{"formula": "HfSeTe", "sg": "P3m1", "case": "at 4.5 GPa", "xc": "rVV10", "volume per atom [A^3/atom]": 25.7}
{"formula": "CuAu-I-type MnPd", "case": "uniaxial strain ∥ [110]: -2.25%", "xc": "r²SCAN+SOC", "magnetic moment [μB per atom]": 0.00}
{"formula": "AlBNP", "sg": "P3m1, #156", "xc": "r²SCAN", "calculated minimum direct energy gap [eV]": 1.713}
{"formula": "Al2PBi", "sg": "I-42d", "case": "-3% uniaxial strain along [001]", "xc": "DSH", "calculated minimum direct energy gap [eV]": 1.225}
{"formula": "ordered W₀.₃₇₅Mo₀.₆₂₅", "sg": "Im-3m, #229", "xc": "r²SCAN", "remark": "without LO-TO splitting", "highest optical phonon frequency at Γ [cm^-1]": 270}
{"formula": "MgTlBiCl₆", "sg": "P312, #149", "xc": "r²SCAN", "volume per atom [A^3/atom]": 31.2}
{"formula": "Al5P3As2", "sg": "Imm2", "xc": "GGA-PBEsol", "ε(0)": 10.9}
{"formula": "Ti2NbPd", "sg": "Fm-3m", "xc": "OFR2", "formation energy [eV atom⁻¹]": -0.26}
{"formula": "TiMo₂TaSi₄", "sg": "Pmm2, #25", "case": "ε = +3% along [010], all other strain components zero", "xc": "PET-OMAD-S (machine-learned potential)", "softest optical mode frequency at q = 0 (negative if unstable) [cm^-1]": 103.8}
{"formula": "HfPb₂", "sg": "P4/nmm, #129", "xc": "LDA", "D(E) averaged from about 0.2 eV below to about 0.2 eV above EF [states/eV per atom]": 0.730}
{"formula": "SrPtAl", "sg": "P-62m", "xc": "GGA-PBEsol", "K0 [GPa]": 80}
{"formula": "ordered Hg₀.₂Cd₀.₈S₀.₂Se₀.₈", "sg": "Imm2, #44", "xc": "GGA-PBEsol", "remark": "without LO-TO splitting", "highest optical phonon frequency at Γ [cm^-1]": 251}